First-principles data

Task: estimate the LAK on r²SCAN geometries result for an O atom (bonded to 2 Ga and 1 Zn; to 2 Ga and 2 Zn without the defect; 2.93 Å from the defect) at an O vacancy holding two H (charge 0; as two H on metals; the missing O was bonded to 2 Ga and 1 Zn; nearest metals Ga at 1.8 Å, Zn at 2.0 Å, Zn at 2.5 Å, Zn at 2.6 Å and Zn at 3.5 Å) in amorphous Ga-Zn oxide (Ga:Zn = 1:2) (remark: such values missed their lab check; a learned potential made the glass; includes a lasting rearrangement of the glass).
Answer: ¹⁷O quadrupole coupling constant (C_Q) 4.01 MHz

Task: estimate the r²SCAN+rVV10 result for the band of the rock of CH3 bonded to Si (mixed with the antisymmetric Si-C stretch of CH3 bonded to Si; the 3rd highest in wavenumber of 3 such; 3 modes per cell) at the reacting site after the step Si-H* + SiMe3(NMe2) → Si-SiMe3* + HNMe2 on hydrogen-terminated silicon (100)-(2×1) with one hydrogen atom at each end of every dimer (1.2 nm² per periodic cell) (remark: not checked against measurements; this method's intensities are noisy on Si and Ge, and weak ones by twofold or more; the product may have lower forms).
Answer: integrated IR absorption intensity per cell, polarised along the surface normal 0.4 km/mol

Task: estimate the PBE0-D3(BJ)/SMD//B3LYP-D4 result for H3O⁺-assisted hydrolysis of VO(OH)2–OVO(OH)2 (a cluster mimicking V2O5) at the V–O bond in water (3 extra explicit H2O, [etchant] = 1 M, hydrolysis pathway) (remark: this method missed its lab check; the change with temperature is unreliable; probably too high, as the hydronium must stay beside the bond; the metal has fewer neighbors than in many solids, so may react far more easily than its film; the metal may hold too few waters; ωB97M-V's barriers on metals are below measured ones; forms with a further bridge, which can be much lower, were left out).
Answer: decadic logarithm of the Eyring–Polanyi rate per bond in s⁻¹ at 80 °C with etchant at 1 mol dm⁻³ 0.4 and decadic logarithm of the Eyring–Polanyi rate per bond in s⁻¹ at 160 °C with etchant at 1 mol dm⁻³ 0.7

Q: What does r²SCAN-D4/SMD//B3LYP-D4 give for the aqueous oxidation of the Si-Si bond of Si(OSiH3)(SiH3)2-SiH3 (a cluster model of silicon under its native oxide) by HO2⁻ (with 3 extra water molecules treated explicitly, 1 mol L⁻¹ etchant, oxidation via a multistep mechanism) (remark: this method missed its lab check; in ωB97M-V/SMD it lies below a neighboring minimum, so is no barrier from that side)?
A: The Gibbs free energy of the first transition state (Si-O bond formation) relative to the separated reactants at 25 °C is 16.5 kJ/mol.

Task: estimate the one-shot HSE06 on r²SCAN+rVV10 orbitals and geometries result for free-standing wz-ZnO(10-10) (bulk space group P6_3mc, thickness of 6 cation layers) (biaxial strain ε = +2%, bare surfaces) (remark: not checked against measurements; the k-mesh can miss a band edge).
Answer: average ionization potential of the two surfaces 7.01 eV, mean electron affinity of the two faces 4.51 eV and calculated energy gap (counting any surface states) 2.50 eV

Task: estimate the CCSD(T)//PBE0-D3(BJ) result for the gas-phase reaction MoOF4 → MoOF3 + F.
Answer: bond-breaking enthalpy at 298 K 422.2 kJ/mol

Task: estimate the transition-state theory on rev-vdW-DF2//r²SCAN+rVV10 result for RuO4 adsorbed on a full inhibitor layer of trichloro(propyl)silane (bound by Si(nPr)Cl3 → SiC3H7Cl2* + Cl*; 1.7 per nm²) on bare TiN(100) (1.78 nm² cell, gas at 10 Pa) (remark: not checked against measurements; its electronic state is in doubt; with estimated vibrations).
Answer: log10 θ_mol,eq (fractional, non-reactive) at 250 °C 0.0

Q: What does r²SCAN give for BN (space group F-43m, cubic) (fully relaxed (111)[11-2] shear deformation)?
A: The min. phonon freq. (30.6% shear strain, small-supercell q-points, excl. Γ acoustic modes, imaginary if < 0) is 13.96 THz.